{"compound": "Hf4Sn2N3", "space_group": "R-3m, rhombohedral", "method": "r²SCAN", "density [g/cm³]": 11.83, "cohesive energy [eV/atom]": 6.42, "states at Fermi level [per eV per atom]": 0.359}
{"compound": "LiTlO2", "space_group": "I41/amd, tetragonal", "system": "against: TiO2", "method": "G0W0 from r2SCAN", "theoretical band gap by G0W0 [eV]": 1.33}
{"compound": "(110)-oriented half-Heusler TiCoSb surface", "system": "NSP calculation", "method": "r²SCAN", "surface energy [J/m2]": 1.92}
{"compound": "Ge9Se16F4", "space_group": "I-4, tetragonal", "method": "r2SCAN+rVV10", "density [g/cm³]": 4.57, "energy above competing phases [meV/atom]": 14, "cohesive energy [eV/atom]": 3.55}
{"compound": "Ti4SnSb3", "space_group": "P63/mmc, hexagonal", "method": "r²SCAN", "density [g/cm³]": 6.34, "energy above competing phases [meV/atom]": 43, "cohesive energy [eV/atom]": 4.18, "states at Fermi level [per eV per atom]": 0.65}
{"compound": "ScBO3", "space_group": "C2/c", "method": "r²SCAN", "magnetic moment [μB/atom]": 0.00}
{"compound": "Re3MnIr4", "space_group": "Pmma, orthorhombic", "method": "r²SCAN", "formation energy [eV/atom]": -0.34}
{"compound": "AgAuAl2O4", "space_group": "R-3m, rhombohedral", "method": "r²SCAN", "formation energy [eV/atom]": -2.13}
{"compound": "Na4Mn11O24", "space_group": "C2/m, monoclinic", "method": "r2SCAN+U", "density [g/cm³]": 3.74, "energy above competing phases [meV/atom]": 25}
{"compound": "BaSr2Be2O3TeSe", "space_group": "R3, rhombohedral", "method": "HSE06", "volume [Å³/atom]": 22.5}
{"compound": "Li5Mn11O24", "space_group": "C2/m", "method": "r2SCAN+U", "shear modulus [GPa]": 52, "Young's modulus [GPa]": 130}
{"compound": "HgCd35Te24Se12", "space_group": "P-4m2, tetragonal", "method": "r2SCAN+rVV10", "volume [Å³/atom]": 32.2}